Computed values

amorphous InGaZnO4 (a-InGaZnO4), O atom (bonded to 2 In and 2 Ga; 3.26 Å from the defect) at interstitial H (charge -1; as a hydroxyl; nearest metals Ga at 2.3 Å, In at 2.8 Å, In at 2.9 Å, In at 3.2 Å and In at 3.3 Å) / r²SCAN (remark: such values missed their lab check; a learned potential made the glass; it may ionize in a larger cell; metals trap two of the electrons, and in HSE06 such forms are almost never as stable as charge +1) / ¹⁷O quadrupolar coupling constant C_Q 2.41 MHz / quadrupole asymmetry parameter η 0.85